First-principles data

## Ca2Ni3CuSiGe (P3m1), 2 + 2 superlattice
WC results
electronic DOS in a window of about ±0.4 eV centered on the Fermi energy: 0.521 states/eV per atom

## NbPt3 (I4/mmm)
hybrid DFT (HSE06) results
electronic DOS in a window of about ±0.4 eV centered on the Fermi energy: 0.364 states/eV per atom

## BiInAsP (R3m), 4 + 4 superlattice
DFT (PBEsol) results
electronic DOS in a window of about ±0.4 eV centered on the Fermi energy: 0.436 states/eV per atom

## V6GaIr (Pm-3), 1 + 1 superlattice
DFT (r2SCAN) results
electronic DOS in a window of about ±0.4 eV centered on the Fermi energy: 0.893 states/eV per atom

## ZrNi2Si2 (I4/mmm)
DFT (PBEsol) results
electronic DOS in a window of about ±0.4 eV centered on the Fermi energy: 0.600 states/eV per atom

## HfVS4 (P-3m1)
r²SCAN+rVV10 results
electronic DOS in a window of about ±0.4 eV centered on the Fermi energy: 0.394 states/eV per atom
spin polarisation near the Fermi level: 85.79 %
highest spin moment of any atom: 1.327 μB

## Mo4AlRuN2 (P-6m2), 1 + 1 superlattice
AM05 results
electronic DOS in a window of about ±0.4 eV centered on the Fermi energy: 0.684 states/eV per atom

## ZrTaC2 (R-3m), 2 + 2 superlattice
rMS-RPBEl results
electronic DOS in a window of about ±0.4 eV centered on the Fermi energy: 0.255 states/eV per atom

## SrMgNiPdSi2 (P2/m), 1 + 1 superlattice
DFT (PBEsol) results
electronic DOS in a window of about ±0.4 eV centered on the Fermi energy: 0.443 states/eV per atom

## NiAs-type ScTe
DFT (PBEsol) results
electronic DOS in a window of about ±0.4 eV centered on the Fermi energy: 0.784 states/eV per atom

## PtAuAl (Cmme), 2 + 2 superlattice
WC results
electronic DOS in a window of about ±0.4 eV centered on the Fermi energy: 0.280 states/eV per atom

## Sc2Fe2CoAl (C2/m)
DFT (r2SCAN) results
electronic DOS in a window of about ±0.4 eV centered on the Fermi energy: 0.654 states/eV per atom
spin polarisation near the Fermi level: -16.81 %
highest spin moment of any atom: 2.204 μB

## TiCoSi (Pnma)
DFT-LDA results
electronic DOS in a window of about ±0.4 eV centered on the Fermi energy: 0.776 states/eV per atom

## YPtPdIn (P63mc)
DFT (r2SCAN) results
electronic DOS in a window of about ±0.4 eV centered on the Fermi energy: 0.512 states/eV per atom

## Fe2SiSe (Cmcm)
DFT (r2SCAN) results
electronic DOS in a window of about ±0.4 eV centered on the Fermi energy: 0.666 states/eV per atom
spin polarisation near the Fermi level: -22.05 %
highest spin moment of any atom: 2.684 μB

## IrCo3 (Imm2)
TM results
electronic DOS in a window of about ±0.4 eV centered on the Fermi energy: 1.040 states/eV per atom
spin polarisation near the Fermi level: -30.65 %
highest spin moment of any atom: 1.753 μB

## La2AgAuIn6 (P4mm), 2 + 2 superlattice
r²SCAN+rVV10 results
remark: doubtful: differences from other cells or methods may come from unequal k-meshes, smearings or other settings
electronic DOS in a window of about ±0.4 eV centered on the Fermi energy: 0.324 states/eV per atom

## ordered VCuAl0.5In0.5 (P4mm), 1 + 1 superlattice
rSCAN results
electronic DOS in a window of about ±0.4 eV centered on the Fermi energy: 0.537 states/eV per atom

## Ti4CdAu (P4/mmm), 1 + 1 superlattice
mBEEF results
electronic DOS in a window of about ±0.4 eV centered on the Fermi energy: 0.779 states/eV per atom

## Li4Ag (I4/m)
DFT (PBEsol) results
electronic DOS in a window of about ±0.4 eV centered on the Fermi energy: 0.380 states/eV per atom

## B2 VRu (Pm-3m)
vdW-DF-cx results
electronic DOS in a window of about ±0.4 eV centered on the Fermi energy: 1.686 states/eV per atom

## Zr4CuP (P4/mcc)
DFT (PBEsol) results
electronic DOS in a window of about ±0.4 eV centered on the Fermi energy: 0.904 states/eV per atom

## LaAg2Pb2 (I4/mmm)
DFT (PBEsol) results
electronic DOS in a window of about ±0.4 eV centered on the Fermi energy: 0.352 states/eV per atom

## Nb2Ru4TiAl (P4/mmm), 1 + 1 superlattice
hybrid DFT (HSE06) results
remark: doubtful: the average over energy may be far from the value at the Fermi level itself, and can even change the other way
electronic DOS in a window of about ±0.4 eV centered on the Fermi energy: 0.371 states/eV per atom